Formula & Case & Functional & Remark & Pair interaction energy at an interatomic distance of 1 Å [eV] & Pair interaction energy at an interatomic distance of 1.1 Å [eV] & Pair interaction energy at an interatomic distance of 1.2 Å [eV] & Pair interaction energy at an interatomic distance of 1.3 Å [eV] & Pair interaction energy at an interatomic distance of 1.4 Å [eV] & Pair interaction energy at an interatomic distance of 1.5 Å [eV] \\
\hline
two-atom system of uncharged N and Rb in free space & lowest electronic state found, relative to the separated-atom limit & scalar-relativistic Hartree-Fock & not checked against measurements & 46.68 & 29.24 & 19.10 & 13.21 & 9.735 & 7.574 \\